1. Ge1 In2 Te1 [I-42d]: HSE06 net moment 0.00 μB/atom
2. digallium tritelluride (Ga<sub>2</sub>Te<sub>3</sub>) [Cc]: HSE06+D3 net moment 0.00 μB/atom
3. nickel silver silicide Ni<sub>2</sub>AgSi<sub>4</sub> [R-3m]: r²SCAN net moment 0.00 μB/atom
4. lead zinc tin nitride PbZn<sub>2</sub>SnN<sub>4</sub> [Pmn2<sub>1</sub>]: HSE06 net moment 0.00 μB/atom
5. BaSc2Se4 [Fd-3m]: r²SCAN net moment 0.00 μB/atom
6. Fe3AlC [R-3m]: r²SCAN net moment 0.00 μB/atom
7. barium zincate (BaZnO<sub>2</sub>) [P3<sub>1</sub>21]: r²SCANh net moment 0.00 μB/atom
8. Mn3AsH [P4/mmm]: r²SCAN net moment 0.59 μB/atom
9. radium strontium titanium oxide RaSrTi<sub>2</sub>O<sub>6</sub> [I4mm]: HSE06 net moment 0.00 μB/atom
10. platinum phosphide PtP<sub>3</sub> [Im-3]: r²SCAN net moment 0.00 μB/atom
11. magnesium iridium phosphide Mg<sub>3</sub>Ir<sub>2</sub>P<sub>2</sub> [C2/m]: r²SCAN net moment 0.00 μB/atom
12. strontium oxide SrO<sub>3</sub> [P-42<sub>1</sub>m]: rev-vdW-DF2 net moment 0.00 μB/atom
13. Sc6SbSe4 [C2/m]: r²SCAN net moment 0.00 μB/atom
14. titanium sesquioxide (Ti<sub>2</sub>O<sub>3</sub>) [C2/c]: r²SCAN+U (remark: the magnetic order is undecided) net moment 0.00 μB/atom
15. niobium disulphide (NbS<sub>2</sub>) [P-6m2]: r²SCAN+rVV10 (remark: the magnetic order is undecided) net moment 0.28 μB/atom
16. InGaN2 [Pna21]: r²SCAN net moment 0.00 μB/atom